First-principles data

With r²SCAN, we obtain for the (010) surface of Cu2CdGeSeTe3 (space group Cm, No. 8) (12.8 Å thick film) an E_surf of 0.5 J m⁻².

With r²SCAN, we obtain for the (001) surface of AgCu (space group Cmmm) (12.4 Å film) an E_surf of 1.3 J m⁻².

With TM, we obtain for the (10-11) surface of ilmenite-type calcium stannate (4.5 Å thick film) (remark: doubtful: it includes the strain energy of another functional's geometry) an E_surf of 1.1 J m⁻².

With HSE06, we obtain for the (110) surface of GaSnBi (space group I4mm, No. 107) (12.2 Å thick film) (remark: doubtful: it includes the strain energy of another functional's geometry) an E_surf of 0.3 J m⁻².

Calculations on the (010) surface of V9Cu (space group Cmmm, No. 65) (5.9 Å thick film) with r²SCAN yield an E_surf of 2.6 J m⁻².

Calculations on the (0001) surface of Ta2MoCo9 (space group P-3m1, No. 164) (18.6 Å thick film) with r²SCAN yield an E_surf of 3.0 J m⁻².

Calculations on the (110) surface of In3P2Sb (space group Cmc2_1, No. 36) (4.2 Å thick film) with HSE06 yield an E_surf of 0.4 J m⁻².

Calculations on the (110) surface of MgYAuAg (space group F-43m, No. 216) (7.3 Å thick film) with PBEsol yield an E_surf of 1.1 J m⁻².

With r²SCAN, we obtain for the (010) surface of Ag2TeS3 (space group Cc) (17.0 Å film) an E_surf of 0.3 J m⁻².

With PBEsol, we obtain for the (010) surface of La3Pt2NiZnSn2 (space group Amm2, No. 38) (6.5 Å thick film) an E_surf of 1.1 J m⁻².

With HSE06, we obtain for the (0001) surface of Ta2Mo5 (space group R-3m, No. 166) (12.8 Å thick film) (remark: doubtful: it includes the strain energy of another functional's geometry) an E_surf of 3.2 J m⁻².

With r2SCAN+D3(BJ), we obtain for the (11-20) surface of HfWN (space group P3m1, No. 156) (6.2 Å thick film) an E_surf of 2.8 J m⁻².